Calculated properties

compound	symmetry	case	theory	result
Rh3InPbS2	R-3m	neutral Pb vacancy, 28-atom cell	AM05	D(E) averaged from about 0.4 eV below to about 0.4 eV above EF 0.493 states/eV per atom
Sc4GaN3	P63/mmc	S substituting for N (site 1 of 2), 4.17% S	DFT-HSE06	D(E) averaged from about 0.4 eV below to about 0.4 eV above EF 0.180 states/eV per atom
Co3Al2Si(110) surface	P4/mmm, No. 123	d_slab = 7.9 Å	DFT-r2SCAN	surface energy σ 2.04 J m-2
Mg2Y2Cu	Ibam	(110) surface, 11.5 Å film	DFT-r2SCAN	surface energy σ 0.97 J m-2